First-principles data

HgCdO₂(100) [C2/m]/CdS(11-20) [P6₃mc] interface by r2SCAN+rVV10 with HSE06 band edges -> valence offset (film less substrate) 0.198 eV, conduction offset (film less substrate) -0.142 eV
film of Pt(100) [Fm-3m] on NdPt₂(111) [Fd-3m], lattice match 4 by r2SCAN+rVV10 -> work of separation 4.50 J/m², shortest distance across 2.67 Å, contact potential 2.13 eV